{"compound": "phosphorus-doped 2H-MoSe2 (P63/mmc) at a doping level of 6.7×10²⁰ atoms/cm³ (2.08% Se-site substitution)", "system": "layered bulk, neutral dopants in a periodic supercell, undoped r2SCAN+rVV10 lattice parameters, without SOC", "method": "HSE06 on r2SCAN+rVV10 geometries", "remark": "not checked against measurements", "energy of the conduction-band valley at fractional position 0.25 along the K→H line relative to the conduction-band minimum, undoped host [eV]": 0.170, "Δ(E_valley − E_CBM) on doping for the conduction valley at fraction 0.25 from K toward H [eV]": -0.023, "energy separation of the K valence valley below the VBM in the pristine host [eV]": 0.272, "Δ(E_VBM − E_K) of the valence valley at K on doping [eV]": 0.145}
{"compound": "zirconium-doped 2H-MoSe2 (P63/mmc) at a doping level of 6.7×10²⁰ atoms/cm³ (4.17% Mo-site substitution)", "system": "layered bulk, neutral dopants in a periodic supercell, undoped r2SCAN+rVV10 lattice parameters, without SOC", "method": "TASK on r2SCAN+rVV10 geometries", "remark": "not checked against measurements; its carriers are neither clearly free nor bound", "energy of the conduction-band valley at fractional position 0.25 along the K→H line relative to the conduction-band minimum, undoped host [eV]": 0.032, "Δ(E_valley − E_CBM) on doping for the conduction valley at fraction 0.25 from K toward H [eV]": 0.022, "energy separation of the K valence valley below the VBM in the pristine host [eV]": 0.330}
{"compound": "2H-WSe2 (P63/mmc) with V on 4.17% of the W sites (6.7×10²⁰ cm⁻³)", "system": "bulk layered crystal, periodic array of neutral dopants, at the undoped r2SCAN+rVV10 lattice, no spin-orbit coupling", "method": "LAK on r2SCAN+rVV10 geometries", "remark": "not checked against measurements", "energy of the conduction-band valley at fractional position 0.25 along the K→H line relative to the conduction-band minimum, undoped host [eV]": 0.262, "Δ(E_valley − E_CBM) on doping for the conduction valley at fraction 0.25 from K toward H [eV]": -0.030, "energy separation of the K valence valley below the VBM in the pristine host [eV]": 0.222, "Δ(E_VBM − E_K) of the valence valley at K on doping [eV]": -0.036}
{"compound": "manganese-doped 2H-MoSe2 (P63/mmc) at a doping level of 6.7×10²⁰ atoms/cm³ (4.17% Mo-site substitution)", "system": "bulk vdW solid, neutral dopant array, undoped-host lattice parameters from r2SCAN+rVV10, site point group mm2, SOC off", "method": "LAK on r2SCAN+rVV10 geometries", "remark": "not checked against measurements; another form is close in energy, and other methods may prefer it", "energy of the conduction-band valley at fractional position 0.25 along the K→H line relative to the conduction-band minimum, undoped host [eV]": 0.172, "Δ(E_valley − E_CBM) on doping for the conduction valley at fraction 0.25 from K toward H [eV]": 0.044, "energy separation of the K valence valley below the VBM in the pristine host [eV]": 0.313}